Calculated properties

According to PET-OMat-S (machine-learned potential), Ru2Co3Rh [P3m1] (remark: doubtful: the cell and its end members may not have kept one structure) has an energy of mixing ΔE_mix (reference states: RuCo2 and RuRh2, both in space group P-3m1) of 21.35 meV/atom.